Formula, Symmetry, Case, Method, Substitution energy E_sub [eV]
Sr2CaInN, P4/mmm, "Hf substituting for Sr, 1 in 12", PET-OMat-S (machine-learned potential), -1.0
Sr2Au3AgAl4, "C222, #21", "substitutional Zn on the Al site (Zn_Al) (site 3 of 3), 1/12 substitution", PBEsol, 0.4